First-principles data

Formula; Case; Method; Remark; Result
Fe5 adsorbed on single-layer 1T-PtSe2; non-reacted adsorption configuration; PBEsol; "the same calculation in r2SCAN+rVV10 missed its lab check; rests on an intact structure that is metastable against reacting with the surface; the flat form isn't level"; energy of the heaped or upright form relative to the flat-lying form -0.33 eV
HF-mediated Si–N bond breaking with H3O⁺ participation in the Si(NH2)(OH)2-NHSiH3 cluster model of SiN_x in aqueous media; 3 additional explicit water molecules, 1 M preassociated etchant, associative pathway; LC-ωPBE-D3(BJ)/SMD//B3LYP-D4; "this method missed its lab check; the change with temperature is unreliable; probably overstates the barrier, as another protonated group would leave first; rough, as its top isn't a saddle; ωB97M-V's Si-N barriers are far below those from measured etch rates"; decadic logarithm of the Eyring–Polanyi rate per bond in s⁻¹ at 80 °C with the pre-formed etchant complex at 1 mol dm⁻³ 8.3
N replacing O near the interface of an amorphous Al2O3 layer on amorphous InGa3Zn2O8; site in the amorphous Al2O3 film, 5.2 Å off interface 1, CN = 4 (Al); HSE06; "one site in one model; a metastable level; includes a wider rearrangement of the stack; this method missed its lab check"; "+3/+2 CTL referenced to the VBM of amorphous InGa3Zn2O8 1.88 eV; EC − Et (+3/+2, a-InGa3Zn2O8) 0.98 eV; +3/+2 CTL referenced to the VBM of amorphous Al2O3 1.53 eV; EC − Et (+3/+2, a-Al2O3) 3.91 eV; +2/0 CTL referenced to the VBM of amorphous InGa3Zn2O8 1.73 eV"
reaction Hf(CH3)2Cp2* → Hf(CH3)Cp2* + CH3* on Hf/N-terminated HfN(100); -; harmonic transition-state theory on rev-vdW-DF2; this method missed its lab check on barriers; "log10 of the site-normalized backward rate constant in s⁻¹ at unit coverages, 300 °C -0.9; log₁₀ of the surface reaction probability per collision from the gas phase at 300 °C -2.7"
bare Ru(0001); "band of the C-H stretch of CH3 bonded to Ru and Si (the 2nd highest in wavenumber of 3 such; one mode per cell) at the reacting site before the step Cl* + SiMe3* → SiMe3Cl (earlier: SiMe3Cl dissociates at its bond to Cl), 1.0 nm² cell"; r2SCAN+rVV10; not checked against measurements; absolute IR intensity A per cell (E-field perpendicular to the surface) 0.2 km/mol
amorphous In-Ga-Zn oxide (In:Ga:Zn = 1:4:1); "Ga atom (bonded to 5 O; to 6 O without the defect; 3.79 Å from the defect) at an O vacancy holding one H (charge +1; as H on metal; the missing O was bonded to 1 In, 1 Ga and 1 Zn; nearest metals Ga at 1.9 Å, In at 2.2 Å, Zn at 2.2 Å, Ga at 3.4 Å and Ga at 3.6 Å)"; HSE06 on r2SCAN geometries; "such values missed their lab check; a learned potential made the glass"; quadrupole interaction constant C_Q of the ⁷¹Ga nucleus -21.2 MHz
hydroxylated monoclinic HfO2 (-111) facet with 2.3 terminal OH and 2.3 μ-OH groups per nm²; "O atom (in C6H14O3V; bonded to C and V, and to Hf of the surface; one of 2 alike) of the adsorbed product of the step O-H* + VO(OiPr)3 → O-VO(OiPr)2* + iPrOH, surface coverage 0.76 nm⁻²"; PBEsol ΔSCF on r2SCAN+rVV10 geometries; "its lab check passed, but had no case like this; the product may have lower forms"; "binding energy Eb of the oxygen 1s level with respect to the vacuum level of the surface without adsorbates (calibrated to one measured line) 536.77 eV; O 1s CLS relative to the substrate component 1.43 eV"
RuCp2 adsorbed on bare Ge(111), with adatoms and rest atoms (2×2); coverage 0.60 per nm², intact; r2SCAN+rVV10; this method missed its lab check; adsorption energy (negative if bound) -0.73 eV